Task: estimate the r²SCAN+rVV10 result for elpasolite LuNaCs$_2$Cl$_6$ (Fm-3m).
Answer: atomic volume 29 Å³/atom

Task: estimate the r²SCAN+rVV10 result for Ni$_4$YbCa (F-43m).
Answer: atomic volume 15 Å³/atom

Q: What does DFT (r2SCAN) give for Pd2ZrSn (Fm-3m)?
A: The atomic volume is 18 Å³/atom.

Q: What does DFT (r2SCAN) give for Zn$_2$NF (Pna2$_1$)?
A: The atomic volume is 13 Å³/atom.